Simulation summary

* HfZrO4 [Pc], Al on Zr's site next to W on Hf's site, polar orthorhombic phase, Hf and Zr in alternate (001) planes, charge +2, spin 1/2, about C1 symmetry, nucleus: O with 1 W at 1.97 Å and 2 Zr at 2.09 to 2.39 Å, 2.7 Å from the atom with the most spin: r²SCAN on HSE06 geometries ¹⁷O quadrupole coupling constant -3.29 MHz, atomic spin population (Voronoi partitioning) 0.049 electrons
* rutile TiO2 [P42/mnm], Co on Ti's site, charge +1, spin 1, about C1 symmetry, nucleus: O with 3 Ti at 1.93 to 1.98 Å, 2.81 Å from the atom with the most spin: r²SCAN on HSE06 geometries (remark: this charge is never the stable one) ¹⁷O quadrupole coupling constant 1.51 MHz, atomic spin population (Voronoi partitioning) 0.022 electrons